formula & space group & case & theory & remark & result \\
\hline
substrate-free HfO2 film with a thickness of 6 cation layers, cut parallel to the (010) plane of the polar Pca21 crystal & - & clean slab at -1.5% equibiaxial strain, polar axis along [001] & r2SCAN+rVV10 & not checked against measurements & cation layer 1 effective coordination number (layers numbered from the surface, mean of top and bottom) 5.1; cation layer 2 effective coordination number (layers numbered from the surface, mean of top and bottom) 6.0; cation layer 3 effective coordination number (layers numbered from the surface, mean of top and bottom) 6.9 \\
bare AlN(10-10) & - & F atom (in CF; bonded to C) of reacted CF2 (split into CF (on Al and N) and F (on Al)), coverage 1.08 per nm² & r2SCAN ΔSCF on r2SCAN+rVV10 geometries & its lab check passed, but had no case like this; other products may be lower & F 1s core-level binding energy (CLBE, from the surface's pre-adsorption vacuum level, aligned to one measured peak) 690.96 eV \\
cubic Mo & #229 & under (123)[-1-11] shear, all other stress components relaxed & r²SCAN & - & Cauchy shear stress at 1.4% shear strain 1.89 GPa; Cauchy shear stress at 3.5% shear strain 4.80 GPa; Cauchy shear stress at 7% shear strain 9.28 GPa; Cauchy shear stress at 10.5% shear strain 13.0 GPa; Cauchy shear stress at 14% shear strain 15.5 GPa; Cauchy shear stress at 17.5% shear strain 16.4 GPa \\
freestanding (-101)-oriented monoclinic Hf0.5Zr0.5O2 (P21/c) thin film with a thickness of 8 cation layers & - & Hf/Zr alternating plane by plane, after adsorption of 1 NH3 per side per 35 Å² cell & r2SCAN+rVV10 & not checked against measurements & mean d(M–NH3) for surface NH3 bonded to 1 cation 2.35 angstrom; net Bader charge averaged over surface NH3 units each bonded to 1 metal ion 0.08 e; average bond length d_avg of surface O coordinated to 2 metal atoms 2.05 angstrom; average Bader charge of surface O_2c -1.30 e; average bond length d_avg of surface O coordinated to 3 metal atoms 2.12 angstrom; average Bader charge of surface O_3c -1.32 e \\
F* adlayer on C54-TiSi2(131) (Si/Ti termination, a < b < c) & - & cell cross-section 1.11 nm^2 & rev-vdW-DF2 & not checked against measurements; the surface itself rearranges; at best metastable in rev-vdW-DF2; may be far too high, as forms that rebuild the surface were set aside & adsorbate formation energy averaged over the layer, 18.1 nm⁻², with the chemical potential set by F2(g) -3.58 eV \\
Zn and Si co-doped wurtzite AlN (16.7% and 16.7% of cation sites, respectively) & - & (0001) layer biaxially strained by +3%, one quasi-random Al32Zn8Si8N48 structure, one polar domain & LDA & the same calculation in r2SCAN+rVV10 missed its lab check & clamped-film piezoelectric coefficient d33,f along the film normal 6.43 pm/V \\
3C-SiC & - & Ta_{Si}, defect charge of +1 & HSE06 & from a small supercell, whose images affect the defect strongly & Ta–C distance to the 4 nearest C neighbors 2.01 angstrom; radial force constant k_r between Ta and each of its 4 nearest C neighbours 18.1 eV/Å² \\
PF2 on Si-terminated CoSi2(111) & - & - & rev-vdW-DF2 & - & minimum bond length from adsorbed-species phosphorus to surface cobalt 2.08 angstrom; minimum bond length from adsorbed-species phosphorus to surface silicon 2.22 angstrom; r(F–P) within the adsorbate 1.59 angstrom \\